Crystal; Space group; Case; Theory; Remark; Substitution energy [eV]
KNaNb2O6; Pm, No. 6; Li_{K}, 1 in 4; DFT-HSE06; doubtful: it includes the strain energy of another functional's geometry; 0.00